{"compound": "the gas-phase dissociative electron attachment e⁻ + SF6 → SF5 + F⁻", "method": "PBE0-D3(BJ)//ωB97X-D3(BJ)", "remark": "not checked against measurements", "0 K thermochemical threshold energy [eV]": 0.94}
{"compound": "aqueous conversion of [MoO3(C3H2O4)(H2O)]²⁻ (distorted octahedral, singlet, ligand bound by 2 carboxyl O) to [MoO3(C3H2O4)(H2O)]²⁻ (octahedral, singlet, ligand bound by 2 carboxyl O)", "system": "ligand, in any protonation state: malonate", "method": "LC-ωPBE-D3(BJ)/SMD//B3LYP-D4 with no outer waters", "remark": "not checked against measurements", "standard Gibbs free energy change at 25 °C [kJ mol⁻¹]": 7.6}
{"compound": "diamond-cubic germanium", "system": "substitutional S, electrically neutral", "method": "HSE06", "remark": "rough, as its electronic state depends on the k-points; the force constants are rough", "on-site IFC of S (softest axis) [eV/Å²]": 3.6, "intermediate principal value of the onsite force-constant tensor Φ_ii of the sulfur atom [eV/Å²]": 3.6, "S self-force constant along the stiffest principal axis [eV/Å²]": 5.5}
{"compound": "amorphous indium gallium zinc oxide with an atomic ratio of In:Ga:Zn = 1:3:2", "system": "O atom (bonded to 3 Ga; 2.46 Å from the defect) at interstitial H (charge +1; as a hydroxyl; nearest metals Ga at 2.4 Å, Zn at 2.5 Å, Ga at 2.9 Å, In at 3.0 Å and In at 3.0 Å)", "method": "r2SCAN", "remark": "not checked against measurements; a learned potential made the glass; without the cell's charged background, about 0.2 eV higher per unit of positive charge; with the core hole its sign may differ", "ΔE_B(O 1s, initial state) with respect to the pristine-film O average [eV]": 0.02, "ΔE_B(O 1s, initial state) with respect to the same site in the defect-free cell [eV]": 0.04}
{"compound": "clean Mo(110)", "system": "tetrakis(dimethylamido)molybdenum adsorbed on a full inhibitor layer of aniline (bound by aniline → C6H6N* + ½ H2; 2.6 per nm²), less one molecule per cell,, simulation cell cross-section 1.54 nm²", "method": "optB88-vdW//r2SCAN+rVV10", "remark": "not checked against measurements; its electronic state is in doubt", "E_ads of the molecule (negative = bound) [eV]": -1.09}
{"compound": "brookite-type TiO2 in which tellurium replaces 1 of the titanium atoms in 16 formula units", "system": "stress-free P1 structure", "method": "r2SCAN+rVV10", "remark": "not checked against measurements; the brookite cell's phonons weren't tested", "lattice constant along the shortest axis [Å]": 5.189, "length of the intermediate cell axis [Å]": 5.457, "maximum lattice parameter [Å]": 9.225, "V/f.u. [Å³]": 32.65, "largest deviation of an atom from its ideal position [Å]": 0.43}
{"compound": "the reaction Sc(Cp)* + H* → Sc* + CpH* on Al/Sc-terminated Al3Sc(111)", "method": "optB88-vdW//rev-vdW-DF2", "remark": "this method puts whole depositions too far uphill", "reaction energy with each species adsorbed separately [eV]": 2.13}
{"compound": "heavily doped Si (Fd-3m) with As substituting for 0.781% of the host atoms (3.9×10²⁰ cm⁻³)", "system": "without spin-orbit coupling, periodic arrangement of neutral dopant atoms, undoped bulk r2SCAN cell dimensions", "method": "TASK on r2SCAN geometries", "remark": "the same calculation in HSE06 missed its lab check", "optical effective mass m*_opt from rigidly filling the undoped host's conduction band with as many electrons [m_0]": 0.318, "unscreened ħω_p (undoped host, rigid bands, same electron concentration) [eV]": 1.30}